Relaxed structures from a DFT study of N on O's site in amorphous In-Ga oxide (In:Ga = 1:5)

They can include metastable forms and reference structures, such as a clean host or a free molecule. Learned potentials proposed many of the starting structures, and made any amorphous part.

A periodic cell (Ga60In12O108), relaxed in r2SCAN:
180
Lattice="13.0567 0 0 0 13.0567 0 0 0 13.0567" pbc="T T T"
Ga 11.386 1.021 0.026
O 5.145 10.563 0.035
O 12.607 2.418 0.07
Ga 9.706 5.255 0.249
O 12.495 10.211 0.155
In 1.008 11.571 0.398
O 1.839 0.48 0.565
In 7.159 10.458 0.557
Ga 12.268 4.107 0.709
O 6.054 5.47 0.692
O 9.912 8.662 0.845
O 4.577 0.378 0.943
Ga 6.312 1.299 0.979
O 12.985 7.358 0.981
Ga 2.388 4.005 1.181
O 3.147 5.63 1.218
O 10.816 0.24 1.571
O 10.679 4.098 1.568
O 0.666 4.671 1.61
Ga 2.975 8.68 1.581
O 2.277 10.349 1.741
Ga 9.631 11.803 1.678
Ga 3.051 1.03 1.832
O 8.993 6.087 1.792
In 11.706 9.13 1.841
O 4.582 7.79 1.945
O 7.351 9.01 2.065
Ga 8.839 7.88 2.179
O 3.161 2.788 2.326
O 7.886 11.765 2.276
Ga 0.692 6.447 2.395
Ga 6.421 5.252 2.499
O 0.344 11.939 2.548
O 6.945 1.428 2.633
O 10.821 10.932 2.749
O 2.135 7.565 2.798
Ga 3.562 6.305 3.028
O 7.586 3.984 3.061
Ga 5.888 8.436 3.055
Ga 11.803 12.678 3.123
In 9.591 4.542 3.22
O 4.842 4.954 3.346
Ga 1.198 10.48 3.268
O 10.189 8.219 3.413
O 0.021 9.055 3.406
O 7.011 6.9 3.479
Ga 7.08 12.825 3.502
O 2.684 0.424 3.567
O 12.648 1.353 3.713
O 2.286 4.991 3.721
O 5.364 12.277 3.799
O 12.921 6.265 4.045
Ga 3.609 3.626 4.143
O 4.932 9.523 4.15
Ga 7.63 2.516 4.281
O 9.579 2.76 4.345
O 10.618 0.088 4.511
Ga 1.235 1.191 4.534
Ga 4.278 0.522 4.558
O 4.839 2.243 4.737
O 4.017 7.183 4.689
O 2.267 10.391 4.712
Ga 11.205 1.995 4.809
Ga 0.837 4.53 4.804
O 12.084 3.894 4.892
Ga 10.13 9.281 4.877
O 7.597 0.734 4.993
O 1.873 2.844 5.036
Ga 12.963 7.905 4.979
O 9.357 5.548 5.137
Ga 7.92 6.786 5.106
Ga 3.188 8.788 5.149
Ga 5.098 10.955 5.296
O 9.377 10.761 5.627
O 11.809 9.239 5.687
O 7.115 3.538 5.822
O 8.664 8.335 5.772
O 4.159 4.435 5.935
Ga 11.194 5.196 5.888
O 1.554 7.936 5.861
O 0.955 13.045 5.934
Ga 4.69 6.157 6.038
O 6.799 11.137 5.955
O 4.148 12.503 6.039
Ga 10.19 12.365 6.107
O 6.5 6.428 6.242
O 12.037 6.665 6.542
Ga 5.26 3.064 6.568
O 1.447 4.953 6.563
O 3.93 9.841 6.574
In 2.318 11.491 6.577
O 11.277 1.452 6.662
Ga 7.939 9.869 6.683
Ga 8.521 4.25 6.838
In 6.991 13.018 6.854
Ga 1.911 6.652 7.137
O 10.418 4.171 7.168
O 11.617 11.865 7.204
Ga 12.837 0.505 7.287
O 3.608 2.26 7.314
Ga 2.159 3.364 7.32
Ga 12.224 10.12 7.279
O 3.721 6.964 7.457
O 6.591 8.853 7.534
O 8.992 12.909 7.49
O 6.065 1.64 7.614
O 0.658 2.33 7.674
O 0.928 10.296 7.666
Ga 7.108 7.132 7.918
Ga 10.501 2.521 8.046
O 8.634 2.718 8.016
O 8.315 5.73 7.984
In 4.551 8.837 8.324
O 8.969 10.239 8.329
O 5.882 4.092 8.369
Ga 12.115 7.045 8.373
O 11.442 8.803 8.434
O 5.736 12.256 8.406
In 4.169 0.674 8.539
O 2.787 12.22 8.527
O 0.879 6.713 8.695
Ga 7.004 2.691 8.832
Ga 9.203 11.937 9.024
O 0.134 0.19 9.078
O 2.563 4.179 9.178
O 5.806 6.992 9.294
Ga 9.8 8.928 9.313
O 11.406 2.063 9.535
Ga 0.2 2.274 9.453
O 10.99 6.244 9.569
O 8.278 7.849 9.618
In 1.705 10.851 9.585
O 3.031 9.259 9.737
Ga 5.482 5.192 9.78
Ga 1.405 5.413 9.955
In 8.842 5.792 10.033
Ga 6.105 11.56 10.014
O 0.013 4.166 10.051
O 5.664 9.786 10.101
O 4.545 2.017 10.235
O 7.844 12.079 10.316
O 9.816 3.957 10.374
O 10.331 12.291 10.397
Ga 12.122 12.587 10.375
O 7.461 2.04 10.498
O 12.906 10.89 10.464
O 1.622 1.902 10.607
Ga 11.476 4.767 10.606
Ga 6.613 8.258 10.723
Ga 3.168 3.201 10.763
O 7.017 4.947 10.823
O 10.385 9.254 11.032
O 0.013 8.06 11.13
O 5.077 12.677 11.12
O 4.359 4.71 11.155
Ga 5.907 1.355 11.376
Ga 8.981 2.731 11.425
Ga 12.179 9.555 11.497
O 1.874 5.951 11.635
In 3.896 9.413 11.633
O 5.153 7.734 11.757
Ga 8.759 12.719 11.824
O 9.183 6.526 12.01
O 2.678 11.278 12.019
O 12.691 0.097 12.094
O 9.791 1.239 12.145
O 7.636 9.054 12.062
Ga 9.313 8.339 12.23
Ga 1.146 1.688 12.374
O 11.464 5.086 12.418
Ga 6.719 4.292 12.547
Ga 0.958 7.338 12.458
O 2.435 3.098 12.631
In 4.106 6.236 12.622
O 7.12 0.339 12.657
Ga 4.233 12.122 12.698
O 5.847 2.638 12.812
O 8.507 3.818 12.861
O 2.642 8.191 12.885
O 9.066 11.359 13.027

A periodic cell (Ga60In12O108), relaxed in r2SCAN:
180
Lattice="13.0567 0 0 0 13.0567 0 0 0 13.0567" pbc="T T T"
O 9.087 11.323 0.043
Ga 11.388 0.935 0.083
O 12.626 2.313 0.142
O 12.5 10.197 0.059
O 5.095 10.565 0.093
Ga 9.703 5.216 0.219
In 1.001 11.576 0.381
In 7.12 10.483 0.526
O 1.833 0.476 0.61
Ga 12.244 4.054 0.635
O 5.993 5.458 0.73
O 12.993 7.275 0.917
O 4.563 0.371 0.979
Ga 6.3 1.291 1.015
O 9.894 8.583 0.968
Ga 2.387 4.008 1.193
O 3.096 5.659 1.211
O 10.845 0.077 1.633
O 10.704 4.149 1.581
O 0.637 4.631 1.553
Ga 2.914 8.683 1.585
In 11.822 9.007 1.615
O 8.958 6.074 1.764
O 2.154 10.328 1.761
Ga 9.63 11.679 1.789
Ga 3.053 1.033 1.872
O 4.509 7.803 1.964
O 7.221 9.015 1.972
Ga 8.643 7.832 2.21
O 3.149 2.794 2.348
Ga 0.684 6.369 2.386
O 7.9 11.71 2.37
Ga 6.399 5.281 2.543
O 0.215 11.869 2.567
O 6.946 1.395 2.666
O 2.059 7.566 2.795
O 10.689 10.584 2.852
Ga 3.52 6.326 3.027
O 7.534 3.964 3.061
Ga 5.825 8.45 3.058
In 9.53 4.542 3.189
Ga 11.892 12.863 3.197
Ga 1.072 10.405 3.285
O 4.798 4.973 3.352
O 6.994 6.944 3.447
O 12.931 8.969 3.355
O 2.672 0.422 3.604
Ga 7.082 12.802 3.555
O 2.226 4.994 3.692
O 12.674 1.446 3.761
O 9.372 8.189 3.893
O 5.363 12.267 3.853
O 12.848 6.236 4.016
Ga 3.613 3.649 4.164
O 4.891 9.531 4.182
Ga 7.608 2.507 4.29
O 9.571 2.741 4.301
O 10.661 0.058 4.547
Ga 10.296 9.688 4.486
Ga 4.28 0.516 4.594
Ga 1.27 1.225 4.593
O 4.831 2.242 4.742
O 3.966 7.178 4.689
O 2.157 10.351 4.711
Ga 0.815 4.536 4.824
Ga 11.2 2.084 4.87
O 7.62 0.728 5.027
O 12.082 3.887 4.951
Ga 8.164 7.064 5.048
Ga 12.893 7.846 5.018
O 1.895 2.872 5.067
O 9.387 5.593 5.059
Ga 3.149 8.784 5.158
Ga 5.104 10.932 5.364
O 11.781 9.294 5.6
O 9.379 10.751 5.648
O 7.079 3.527 5.821
Ga 11.126 5.245 5.835
O 1.51 7.911 5.847
O 4.174 4.458 5.945
O 0.915 13.052 5.942
Ga 4.78 6.181 6.004
O 6.831 11.132 5.964
O 6.567 6.536 6.123
O 4.12 12.493 6.074
Ga 10.179 12.37 6.164
O 12.035 6.675 6.517
O 8.622 8.121 6.519
Ga 5.259 3.068 6.594
O 1.441 4.953 6.566
O 3.867 9.846 6.586
In 2.276 11.476 6.559
O 11.251 1.47 6.702
Ga 7.979 9.873 6.768
Ga 8.419 4.287 6.864
In 6.988 13.011 6.882
O 10.321 4.194 7.078
Ga 1.935 6.645 7.122
O 11.628 11.861 7.223
Ga 12.825 0.528 7.313
O 3.613 2.24 7.295
Ga 2.192 3.377 7.306
Ga 12.182 10.084 7.253
O 3.738 6.955 7.426
O 8.989 12.921 7.536
O 6.056 1.62 7.635
O 6.504 9 7.64
O 0.894 10.266 7.641
O 0.708 2.311 7.678
Ga 7.261 7.277 7.766
Ga 10.45 2.598 8.009
O 8.597 2.691 7.996
O 8.184 5.665 8.062
In 4.551 8.783 8.333
O 5.859 4.05 8.401
Ga 12.111 6.974 8.382
O 11.457 8.754 8.448
O 9.012 10.298 8.385
O 5.713 12.237 8.436
In 4.144 0.649 8.528
O 2.654 12.273 8.521
O 0.891 6.69 8.679
Ga 6.995 2.668 8.87
O 12.955 0.376 9.149
Ga 9.188 11.976 9.093
O 2.594 4.165 9.155
O 5.861 7.033 9.254
Ga 9.805 8.929 9.304
Ga 0.292 2.33 9.469
O 11.465 2.56 9.511
O 11.027 6.005 9.478
In 1.732 10.761 9.544
O 8.316 7.86 9.614
Ga 5.542 5.248 9.76
O 3.042 9.204 9.752
Ga 1.458 5.425 9.951
In 8.86 5.81 10.044
Ga 6.099 11.551 10.045
O 4.539 1.978 10.228
O 0.177 4.143 10.242
O 5.643 9.799 10.203
O 9.604 3.911 10.403
Ga 11.43 4.399 10.429
O 12.906 10.852 10.375
O 7.835 12.076 10.385
Ga 12.123 12.519 10.45
O 7.428 1.989 10.538
O 10.317 12.354 10.461
O 1.676 1.834 10.635
Ga 3.207 3.201 10.744
Ga 6.622 8.235 10.698
O 7.01 5.012 10.886
O 4.404 4.687 11.134
O 0.03 8.011 11.087
O 10.39 9.234 11.052
O 5.068 12.661 11.163
Ga 5.873 1.33 11.399
Ga 12.194 9.507 11.403
Ga 8.892 2.708 11.528
O 2.003 6.004 11.597
In 3.93 9.403 11.651
O 5.169 7.712 11.771
Ga 8.753 12.702 11.906
O 9.24 6.54 12.022
O 2.659 11.276 12.028
O 7.647 9.051 12.06
O 9.783 1.232 12.242
O 12.674 13.034 12.168
O 11.367 4.828 12.283
Ga 9.314 8.343 12.289
Ga 1.198 1.706 12.407
Ga 1.011 7.324 12.41
O 2.459 3.112 12.636
Ga 6.668 4.303 12.57
In 4.114 6.205 12.611
O 7.112 0.288 12.726
Ga 4.201 12.122 12.726
O 5.833 2.609 12.83
O 2.614 8.245 12.883
O 8.438 3.798 12.954

A periodic cell (Ga60In12NO107, charge +1), relaxed in r2SCAN:
180
Lattice="13.0567 0 0 0 13.0567 0 0 0 13.0567" pbc="T T T"
O 12.499 10.171 0.035
O 9.063 11.303 0.024
Ga 11.401 0.9 0.085
O 5.098 10.604 0.059
O 12.652 2.267 0.169
Ga 9.744 5.227 0.253
In 0.991 11.565 0.374
In 7.106 10.459 0.513
O 1.856 0.457 0.586
Ga 12.248 4.007 0.625
O 5.974 5.476 0.793
O 12.965 7.24 0.932
O 4.574 0.4 0.966
Ga 6.31 1.294 0.988
O 9.88 8.623 0.985
Ga 2.379 4.007 1.175
O 3.075 5.661 1.232
O 0.632 4.614 1.531
O 10.825 0.049 1.629
O 10.745 4.209 1.619
Ga 2.872 8.672 1.599
In 11.837 8.994 1.607
O 8.968 6.085 1.788
O 2.143 10.332 1.762
Ga 9.622 11.638 1.771
Ga 3.05 1.034 1.856
O 7.197 8.969 1.944
O 4.475 7.803 1.98
Ga 8.646 7.839 2.221
O 3.125 2.793 2.337
Ga 0.673 6.335 2.397
O 7.892 11.656 2.36
O 6.979 1.349 2.636
Ga 6.376 5.27 2.594
O 0.201 11.87 2.56
O 2.031 7.558 2.815
O 10.688 10.571 2.858
O 7.548 3.939 2.986
Ga 3.5 6.328 3.053
Ga 5.809 8.436 3.057
In 9.526 4.556 3.206
Ga 11.868 12.845 3.196
Ga 1.066 10.417 3.29
O 4.767 4.957 3.371
O 12.925 8.977 3.359
O 6.966 6.929 3.49
Ga 7.076 12.747 3.545
O 2.651 0.41 3.579
O 12.653 1.44 3.747
O 2.187 5.001 3.692
O 5.35 12.231 3.818
O 9.35 8.16 3.927
O 12.824 6.228 4.029
Ga 3.56 3.639 4.139
Ga 7.615 2.45 4.184
O 4.908 9.508 4.211
O 9.564 2.765 4.344
Ga 4.263 0.474 4.55
Ga 10.311 9.66 4.481
O 10.647 0.055 4.56
Ga 1.256 1.224 4.572
O 4.797 2.213 4.68
O 3.952 7.164 4.718
O 2.164 10.354 4.705
Ga 0.796 4.538 4.848
Ga 11.2 2.063 4.868
O 7.606 0.704 5
O 1.88 2.872 5.049
O 12.058 3.887 4.997
Ga 12.905 7.846 5.013
O 9.303 5.532 5.149
Ga 8.121 7.061 5.078
Ga 3.15 8.788 5.165
Ga 5.119 10.925 5.375
O 11.786 9.28 5.604
O 9.377 10.701 5.647
O 7.053 3.489 5.685
O 0.918 0.001 5.927
O 4.183 4.44 5.946
Ga 11.127 5.25 5.878
O 1.51 7.917 5.86
Ga 4.762 6.169 6.044
O 6.842 11.155 5.968
O 4.141 12.499 6.06
O 6.55 6.548 6.187
Ga 10.169 12.323 6.159
Ga 5.28 3.003 6.432
O 12.039 6.675 6.534
In 2.291 11.498 6.546
O 1.456 4.956 6.575
O 8.596 8.066 6.583
O 3.86 9.863 6.588
O 11.294 1.505 6.7
Ga 8.46 4.16 6.672
Ga 7.974 9.876 6.776
In 6.994 13.054 6.882
Ga 1.938 6.655 7.136
O 10.286 4.296 7.188
Ga 12.21 10.086 7.245
O 11.636 11.858 7.208
Ga 12.839 0.526 7.308
O 3.65 2.269 7.282
Ga 2.219 3.393 7.322
O 3.739 6.965 7.459
O 8.985 12.859 7.526
O 6.072 1.712 7.636
O 6.467 9.054 7.639
O 0.914 10.299 7.634
O 0.747 2.305 7.686
O 8.655 2.539 7.795
Ga 7.195 7.337 7.813
Ga 10.484 2.611 7.996
O 7.689 5.233 8.161
In 4.511 8.834 8.347
N 6.404 4.399 8.402
Ga 12.128 6.966 8.402
O 11.502 8.751 8.444
O 9.005 10.258 8.392
O 5.731 12.309 8.44
In 4.154 0.697 8.542
O 2.677 12.31 8.508
O 0.9 6.687 8.695
Ga 7.146 2.685 8.825
O 12.96 0.368 9.149
Ga 9.175 11.937 9.096
O 2.622 4.177 9.164
Ga 9.832 8.875 9.25
O 5.858 7.125 9.317
O 8.391 7.714 9.428
Ga 0.317 2.321 9.469
O 11.479 2.555 9.512
O 11.003 5.983 9.46
In 1.729 10.824 9.536
O 2.997 9.23 9.756
Ga 5.607 5.322 9.873
Ga 1.469 5.425 9.964
Ga 6.077 11.581 10.046
In 8.869 5.802 10.137
O 4.605 2.078 10.184
O 0.185 4.141 10.224
O 5.598 9.834 10.218
O 9.548 3.873 10.297
Ga 11.424 4.363 10.387
O 12.895 10.837 10.356
O 7.824 12.053 10.385
Ga 12.111 12.504 10.44
O 7.487 1.992 10.511
O 10.303 12.355 10.455
O 1.707 1.824 10.627
Ga 3.224 3.222 10.752
Ga 6.524 8.249 10.759
O 10.373 9.227 11.008
O 4.422 4.715 11.148
O 7.016 5.301 11.094
O 13.018 7.941 11.098
O 5.046 12.732 11.134
Ga 5.911 1.38 11.365
Ga 12.188 9.482 11.373
Ga 8.932 2.704 11.535
O 2.001 5.992 11.618
In 3.851 9.438 11.667
O 5.092 7.763 11.832
Ga 8.755 12.698 11.891
O 7.656 9.012 12.011
O 2.655 11.303 12.013
O 9.379 6.565 12.052
O 9.802 1.224 12.245
O 11.321 4.681 12.25
O 12.677 13.005 12.158
Ga 9.344 8.366 12.295
Ga 1.219 1.691 12.396
Ga 0.98 7.301 12.42
O 2.478 3.108 12.622
O 7.12 0.312 12.691
Ga 6.712 4.346 12.657
In 4.107 6.212 12.653
Ga 4.203 12.164 12.701
O 5.879 2.643 12.817
O 8.486 3.817 12.944
O 2.548 8.265 12.896

A periodic cell (Ga60In12NO107, charge +1), relaxed in HSE06:
180
Lattice="13.0567 0 0 0 13.0567 0 0 0 13.0567" pbc="T T T"
O 12.518 10.178 0.037
O 9.04 11.305 0.03
Ga 11.394 0.891 0.078
O 5.137 10.601 0.06
O 12.634 2.265 0.172
Ga 9.746 5.225 0.246
In 1.01 11.564 0.394
In 7.121 10.427 0.519
O 1.831 0.469 0.605
Ga 12.241 4.003 0.633
O 5.969 5.469 0.793
O 12.958 7.249 0.931
O 4.574 0.409 0.975
Ga 6.311 1.303 0.988
O 9.894 8.604 0.962
Ga 2.376 4.015 1.179
O 3.084 5.662 1.223
O 0.629 4.622 1.519
O 10.824 0.041 1.625
O 10.745 4.238 1.627
Ga 2.856 8.663 1.605
In 11.84 9.003 1.596
O 8.948 6.083 1.773
O 2.136 10.325 1.781
Ga 9.618 11.638 1.774
Ga 3.044 1.043 1.853
O 7.202 8.954 1.949
O 4.459 7.816 2.006
Ga 8.661 7.837 2.205
O 3.118 2.797 2.333
Ga 0.654 6.335 2.392
O 7.894 11.658 2.363
O 6.977 1.351 2.635
Ga 6.364 5.271 2.594
O 0.19 11.861 2.577
O 2.018 7.539 2.805
O 10.669 10.545 2.84
O 7.536 3.941 2.993
Ga 3.489 6.327 3.058
Ga 5.809 8.432 3.065
In 9.503 4.559 3.19
Ga 11.872 12.863 3.191
O 12.919 8.973 3.35
Ga 1.059 10.408 3.299
O 4.755 4.958 3.362
O 6.946 6.921 3.503
Ga 7.076 12.754 3.538
O 2.654 0.422 3.576
O 2.185 4.991 3.689
O 12.657 1.443 3.752
O 5.361 12.23 3.828
O 9.345 8.152 3.91
O 12.827 6.225 4.029
Ga 3.56 3.641 4.14
Ga 7.632 2.446 4.183
O 4.933 9.496 4.241
O 9.575 2.764 4.312
Ga 4.264 0.468 4.543
Ga 10.298 9.649 4.469
O 10.659 0.055 4.56
Ga 1.261 1.229 4.573
O 4.783 2.207 4.685
O 3.939 7.16 4.73
O 2.162 10.342 4.71
Ga 11.205 2.073 4.864
Ga 0.806 4.535 4.856
O 7.602 0.702 4.997
O 1.883 2.872 5.047
O 12.069 3.89 5.002
Ga 12.908 7.838 5.008
O 9.312 5.542 5.117
Ga 8.115 7.057 5.067
Ga 3.155 8.787 5.184
Ga 5.125 10.925 5.381
O 11.776 9.264 5.587
O 9.371 10.7 5.63
O 7.067 3.477 5.686
O 0.924 0.015 5.932
O 4.209 4.443 5.94
Ga 11.117 5.251 5.855
O 1.507 7.911 5.866
Ga 4.769 6.175 6.05
O 6.833 11.164 6.005
O 4.129 12.487 6.043
Ga 10.167 12.312 6.146
O 6.554 6.553 6.208
Ga 5.28 2.996 6.424
O 12.037 6.66 6.527
O 8.574 8.088 6.548
In 2.291 11.507 6.528
O 1.484 4.954 6.574
O 3.86 9.864 6.598
O 11.303 1.521 6.692
Ga 8.448 4.151 6.69
Ga 7.974 9.883 6.781
In 7.001 0.006 6.888
Ga 1.946 6.654 7.138
O 10.271 4.292 7.157
Ga 12.203 10.081 7.215
O 11.638 11.852 7.181
Ga 12.836 0.536 7.303
O 3.656 2.276 7.296
Ga 2.22 3.391 7.341
O 3.746 6.977 7.464
O 8.986 12.844 7.52
O 6.078 1.716 7.625
O 0.907 10.306 7.595
O 0.754 2.307 7.698
O 6.474 9.06 7.672
O 8.661 2.541 7.814
Ga 7.215 7.352 7.82
Ga 10.49 2.622 7.984
O 7.679 5.212 8.167
In 4.518 8.839 8.349
N 6.426 4.405 8.416
Ga 12.131 6.952 8.389
O 11.52 8.744 8.424
O 9.024 10.255 8.386
In 4.143 0.698 8.543
O 2.67 12.307 8.495
O 5.73 12.343 8.457
O 0.901 6.673 8.689
Ga 7.141 2.682 8.822
O 12.931 0.38 9.141
Ga 9.181 11.93 9.095
O 2.606 4.168 9.178
Ga 9.857 8.867 9.232
O 5.889 7.131 9.351
O 8.459 7.673 9.362
Ga 0.31 2.329 9.473
O 11.48 2.584 9.495
O 11.015 5.968 9.45
In 1.713 10.803 9.476
O 3.011 9.26 9.753
Ga 5.627 5.319 9.882
Ga 1.462 5.424 9.972
In 8.873 5.794 10.133
Ga 6.074 11.591 10.052
O 4.58 2.056 10.195
O 0.185 4.143 10.241
O 5.584 9.85 10.238
O 9.553 3.876 10.319
Ga 11.427 4.37 10.397
O 12.92 10.845 10.359
O 7.829 12.051 10.379
O 10.311 12.341 10.448
Ga 12.117 12.504 10.441
O 7.473 2.004 10.511
O 1.682 1.828 10.643
Ga 3.214 3.214 10.756
Ga 6.47 8.26 10.797
O 10.388 9.218 10.996
O 4.418 4.718 11.132
O 7.026 5.29 11.105
O 13.022 7.955 11.105
O 5.065 12.734 11.158
Ga 5.906 1.388 11.368
Ga 12.2 9.495 11.374
Ga 8.924 2.699 11.535
O 2.002 6.013 11.613
In 3.822 9.458 11.68
O 5.041 7.777 11.853
Ga 8.742 12.696 11.891
O 9.386 6.554 12.038
O 7.66 8.979 12.005
O 2.688 11.311 12.077
O 9.8 1.214 12.231
O 12.669 13.005 12.159
O 11.328 4.686 12.259
Ga 9.357 8.35 12.273
Ga 1.207 1.697 12.409
Ga 0.977 7.311 12.423
O 2.467 3.114 12.625
In 4.093 6.19 12.634
O 7.129 0.342 12.689
Ga 6.723 4.345 12.67
Ga 4.242 12.158 12.726
O 5.88 2.649 12.819
O 8.493 3.808 12.948
O 2.521 8.294 12.902

A periodic cell (Ga60In12O108), relaxed in HSE06:
180
Lattice="13.0567 0 0 0 13.0567 0 0 0 13.0567" pbc="T T T"
Ga 11.384 0.924 0.077
O 12.521 10.207 0.061
O 5.135 10.566 0.09
O 9.063 11.332 0.051
O 12.615 2.306 0.154
Ga 9.709 5.216 0.214
In 1.027 11.572 0.396
In 7.138 10.444 0.531
O 1.819 0.481 0.62
Ga 12.243 4.048 0.635
O 5.995 5.454 0.737
O 12.995 7.291 0.908
O 4.564 0.379 0.989
Ga 6.299 1.303 1.017
O 9.912 8.568 0.962
Ga 2.392 4.017 1.186
O 3.119 5.656 1.195
O 0.641 4.646 1.527
O 10.843 0.07 1.631
O 10.715 4.191 1.59
Ga 2.904 8.671 1.586
In 11.83 9.019 1.604
O 8.938 6.074 1.749
O 2.147 10.314 1.776
Ga 9.624 11.681 1.794
Ga 3.047 1.042 1.866
O 4.499 7.816 1.988
O 7.226 9 1.981
Ga 8.654 7.828 2.203
O 3.142 2.797 2.339
Ga 0.665 6.37 2.374
O 7.902 11.709 2.379
Ga 6.39 5.282 2.549
O 0.209 11.86 2.582
O 6.947 1.397 2.665
O 2.049 7.545 2.776
O 10.677 10.571 2.841
Ga 3.511 6.321 3.026
O 7.525 3.965 3.069
Ga 5.827 8.445 3.068
In 9.51 4.544 3.171
Ga 11.892 12.869 3.194
O 4.788 4.973 3.348
O 12.925 8.966 3.346
Ga 1.068 10.396 3.293
O 6.981 6.937 3.458
O 2.673 0.433 3.599
Ga 7.082 12.808 3.55
O 2.224 4.982 3.686
O 12.674 1.442 3.767
O 9.353 8.198 3.888
O 5.374 12.264 3.869
O 12.851 6.233 4.01
Ga 3.609 3.647 4.162
O 4.92 9.517 4.217
Ga 7.629 2.504 4.292
O 9.582 2.74 4.271
O 10.669 0.051 4.549
Ga 10.287 9.683 4.476
Ga 4.277 0.505 4.59
Ga 1.272 1.227 4.593
O 4.812 2.232 4.748
O 3.948 7.175 4.693
O 2.158 10.339 4.715
Ga 0.823 4.531 4.828
Ga 11.204 2.092 4.864
O 7.616 0.726 5.026
O 12.092 3.888 4.959
O 9.415 5.622 5.001
Ga 8.163 7.06 5.041
Ga 12.893 7.837 5.01
O 1.896 2.869 5.063
Ga 3.152 8.782 5.179
Ga 5.11 10.929 5.377
O 11.772 9.278 5.586
O 9.374 10.739 5.645
O 7.088 3.515 5.824
Ga 11.111 5.244 5.811
O 1.503 7.905 5.848
O 0.921 0.006 5.948
O 4.191 4.455 5.939
Ga 4.777 6.181 5.999
O 6.823 11.136 6.009
O 6.563 6.529 6.128
O 4.106 12.477 6.06
Ga 10.175 12.353 6.154
O 12.03 6.658 6.509
O 8.6 8.118 6.513
In 2.273 11.479 6.546
Ga 5.256 3.056 6.583
O 1.464 4.949 6.562
O 3.863 9.843 6.6
O 11.258 1.485 6.692
Ga 7.976 9.869 6.783
Ga 8.388 4.271 6.901
In 6.995 13.018 6.888
O 10.284 4.188 7.035
Ga 1.932 6.644 7.12
Ga 12.171 10.077 7.232
O 11.63 11.854 7.201
Ga 12.822 0.539 7.307
O 3.617 2.244 7.311
Ga 2.194 3.376 7.322
O 3.734 6.963 7.418
O 8.992 12.906 7.531
O 6.058 1.621 7.623
O 0.884 10.268 7.614
O 0.713 2.314 7.684
O 6.501 8.992 7.658
Ga 7.255 7.273 7.764
Ga 10.451 2.611 7.988
O 8.598 2.689 8.022
O 8.178 5.666 8.074
In 4.554 8.775 8.334
O 5.871 4.045 8.415
Ga 12.103 6.966 8.366
O 11.451 8.748 8.432
O 9.016 10.295 8.392
In 4.13 0.649 8.533
O 2.648 12.264 8.512
O 5.713 12.275 8.457
O 0.882 6.68 8.671
Ga 6.986 2.653 8.871
O 12.923 0.396 9.14
Ga 9.194 11.974 9.095
O 2.578 4.159 9.165
O 5.865 7.029 9.263
Ga 9.811 8.927 9.308
Ga 0.281 2.345 9.467
O 11.461 2.597 9.485
O 11.021 6.002 9.465
In 1.725 10.733 9.496
O 8.326 7.858 9.623
Ga 5.556 5.244 9.769
O 3.067 9.231 9.755
Ga 1.45 5.427 9.954
In 8.855 5.81 10.049
Ga 6.101 11.563 10.053
O 4.517 1.962 10.238
O 0.169 4.154 10.244
O 5.655 9.811 10.216
O 9.599 3.919 10.417
Ga 11.424 4.409 10.427
O 12.936 10.864 10.378
O 7.84 12.085 10.382
Ga 12.132 12.52 10.449
O 7.414 2.003 10.543
O 10.329 12.338 10.454
O 1.648 1.843 10.644
Ga 3.196 3.197 10.747
Ga 6.62 8.239 10.699
O 7.011 5.027 10.907
O 4.396 4.691 11.121
O 0.05 8.036 11.089
O 10.41 9.227 11.052
O 5.087 12.667 11.186
Ga 5.867 1.343 11.406
Ga 12.211 9.524 11.404
Ga 8.888 2.707 11.527
O 2.005 6.02 11.587
In 3.937 9.416 11.659
O 5.158 7.719 11.768
Ga 8.738 12.707 11.911
O 9.267 6.535 12.012
O 7.659 9.022 12.069
O 2.696 11.274 12.084
O 9.785 1.226 12.226
O 12.67 13.037 12.165
O 11.366 4.812 12.284
Ga 9.333 8.331 12.281
Ga 1.187 1.706 12.414
Ga 1.021 7.337 12.407
O 2.449 3.111 12.634
Ga 6.68 4.306 12.585
In 4.117 6.201 12.592
O 7.12 0.326 12.726
Ga 4.236 12.119 12.748
O 5.832 2.62 12.835
O 2.618 8.259 12.881
O 8.447 3.793 12.956
